DFT results

[Cr(C5H7O2)(H2O)4]2+ (solvent: water), octahedral, quartet, ligand bound by 2 carbonyl O; ligand, in any protonation state: acetylacetonate
functional: ωB97M-V/SMD//B3LYP-D4 with no outer waters
lowest Wiberg bond order from Cr to the ligand's carbonyl O: 0.49
highest Wiberg bond order from Cr to the ligand's carbonyl O: 0.50
Cr–O_w Wiberg bond index (min): 0.29
largest Cr–O(water) Wiberg bond index: 0.34

the gas-phase reaction GeMe3(OMe) → GeHMe3 + HCHO
functional: PBE0-D3(BJ)
modulus of the imaginary harmonic frequency of the transition structure: 521 cm^-1
R_TS(C-H) for bond breaking: 1.295 Å
R_TS(Ge-O) for bond breaking: 2.311 Å
d_TS(Ge-H), forming bond: 1.756 Å

gas-phase fragmentation of the POBr2⁻ anion to Br⁻ and neutral POBr
functional: ωB97M-V//ωB97X-D3(BJ)
remark: not checked against measurements
energy of dissociation at 0 K: 1.53 eV

beta-trisilicon tetranitride [P63/m], manganese atom occupying a silicon lattice site (MnSi), lowest-energy configuration for each charge state
functional: DD-r2SCAN
remark: the supercell may bias an open shell's anisotropy; not checked against measurements
slope of the defect formation energy versus biaxial strain in the (001) plane (tensile positive) for charge state 0: -20 meV/%
lowest slope of formation energy vs. tensile strain among defect orientations, uniaxial stress along [100], charge 0: -17 meV/%
strain derivative of the defect formation energy for uniaxial stress along [100] (tensile strain positive), charge state 0, maximum over defect orientations: 0 meV/%

gaseous MoH, name: molybdenum monohydride
functional: ωB97M-V//ωB97X-D3(BJ)
remark: a ground state's spin is unsure
Mo 5s character of the added electron's orbital in the geometry-optimised anion: 72 %
H 1s character of the added electron's orbital in the geometry-optimised anion: 6 %
fraction of the relaxed anion's excess-electron orbital outside the occupied free-atom shells: 18 %
RMS radius of the excess-electron orbital in the relaxed anion: 3.0 Å

nitrogen vacancy near the SiO2/GaN(1-100) interface, in GaN, 1.8 Å from interface 2, bonded to 4 Ga atoms
functional: DFT-HSE06
remark: one site in one model; one charge is only metastable; not converged with the cell's size; this method missed its lab check; includes rebonding
ε_vert(-3→-2) − E_VBM(GaN): 4.16 eV
relaxation energy after the vertical transition from charge -3 to -2: 0.34 eV
mass-weighted displacement ΔQ between charge states -2 and -3: 3.7 amu^½ Å

aqueous equilibrium [In(C10H12N2O8)(H2O)2]⁻ ⇌ [In(C10H12N2O8)(OH)]²⁻ + H2O + H⁺, ligand, in any protonation state: ethylenediaminetetraacetate
functional: PBE0-D3(BJ)/SMD//B3LYP-D4 with 12 explicit outer waters
remark: the same calculation in ωB97M-V/SMD missed its lab check; the method's mean absolute error on like measurements is 2.2 log units
acid ionization constant (pK_a) at 25 °C: 3.6

the gas-phase dissociative ionization e⁻ + SeCl(OiPr) → SeCl + OiPr⁺ (rearranged) + 2 e⁻
functional: r2SCAN-D4//ωB97X-D3(BJ)
remark: not checked against measurements
thermodynamic energy threshold E_thr at 0 K: 7.96 eV

splitting of surface-bound C2H2 into 2 surface-bound CH fragments on the (111) face of rhodium already carrying 6.0 CO per square nanometer, surface cell area 1.01 nm²
functional: harmonic transition-state theory on RPBE//rev-vdW-DF2
base-10 logarithm of the forward reaction rate constant in s⁻¹ at 200 °C: 6.2
base-10 logarithm of the forward reaction rate constant in s⁻¹ at 300 °C: 7.4
base-10 logarithm of the forward reaction rate constant in s⁻¹ at 400 °C: 8.2
log10 of the reverse rate constant in s⁻¹ at 300 °C, per site at unit coverages: 3.5

aqueous conversion of [In(C10H12N2O8)(H2O)2]⁻ (dodecahedral, singlet, ligand bound by 2 amine N and 4 carboxyl O) to [In(C10H12N2O8)(H2O)]⁻ (pentagonal bipyramidal, singlet, ligand bound by 2 amine N and 4 carboxyl O), balanced by liquid water; ligand, in any protonation state: ethylenediaminetetraacetate
functional: ωB97M-V/SMD//B3LYP-D4 with no outer waters
remark: not checked against measurements
ΔG⦵ at 25 °C: -16.2 kJ/mol

amorphous InGaZnO4 (cooled at 3 K/ps), Ga atom (bonded to 4 O; 3.33 Å from the defect) at an O vacancy holding two H (charge +2; as one H on metal and a hydroxyl; the missing O was bonded to 2 In and 1 Ga; nearest metals Ga at 1.9 Å, In at 2.0 Å, In at 2.3 Å, Ga at 3.3 Å and Zn at 3.6 Å)
functional: LAK on r2SCAN geometries
remark: such values missed their lab check; a learned potential made the glass
NQCC C_Q for Ga-71: -13.6 MHz

bare tungsten(110), reaction [C4H10O3P]H* + Hf(OtBu)4 → [C4H10O3P]Hf(OtBu)3* + tBuOH (Hf(OtBu)4 = tetrakis(tert-butoxo)hafnium) at a full inhibitor layer of butylphosphonic acid (bound by BuPO3H2 → PC4H10O3* + ½ H2; 5.4 per nm²), less one molecule per cell,, supercell area 1.48 nm², p_gas = 10 Pa
functional: transition-state theory on r2SCAN+rVV10
remark: not checked against measurements; a higher saddle may lie on the way; an inhibitor lifts off the surface, over an unknown barrier; an unconfirmed saddle; the reference layer relaxed to a lower form; with estimated vibrations
Arrhenius activation energy of the reaction from the adsorbed state at 250 °C: 1.13 eV
log10 of the forward prefactor in s⁻¹ at 250 °C, with the adsorbed state as the initial state: 9.7
log10 of the surface reaction rate constant relative to the adsorbed state, k in s⁻¹, T = 250 °C: -1.2
log10 of the reactive uptake coefficient at 250 °C: -14.8

clean (111) surface of copper, C atom (in C5CrO5; bonded to O and Cr) of reacted Cr(CO)6 (split into C5CrO5 (on Cu) and CO (on Cu)), areal coverage of 1.14 per square nanometer
functional: r2SCAN ΔSCF on r2SCAN+rVV10 geometries
remark: its lab check passed, but had no case like this; other products may be lower; a charge-transfer final state, so the main line may lie higher
BE(C 1s) relative to the Fermi edge with single-line experimental calibration: 286.09 eV

methylated amorphous SiO2 (a model of SiOCH), with 2.8 Si-CH3 and 1.4 OH per nm², tricarbonyl(trimethylenemethane)ruthenium adsorbed on a full inhibitor layer of butanoic acid (bound by nPrCOOH + OH* → C4H7O2* + H2O; 0.7 per nm²), 1.45 nm² cell, gas at 10 Pa
functional: transition-state theory on ωB97M-V//r2SCAN+rVV10
remark: not checked against measurements; one patch of a glass that a learned potential made; the slab may have a lower form; with estimated vibrations
log10(equilibrium coverage) of the molecularly adsorbed species at 250 °C, as a fraction of sites and with reactions neglected: -8.7

AlEt3 adsorbed on hydroxylated monoclinic HfO2(-111), with 2.3 terminal OH, 2.3 bridging OH and 2.3 H2O per nm², molecular adsorbate, areal density 0.76 nm⁻²
functional: r2SCAN+rVV10
remark: a bond of the surface opens
shortest bond from adsorbate H to surface Hf: 2.35 Å
shortest bond from adsorbate Al to surface O: 1.89 Å
largest Al-C bond length change upon adsorption: 0.058 Å

loss of one O atom from adsorbed HCOOH to the Mo(321) surface, leaving CHOH* and O*
functional: r2SCAN+rVV10//rev-vdW-DF2
remark: not checked against measurements
reaction energy for separately adsorbed reactants and products: -1.12 eV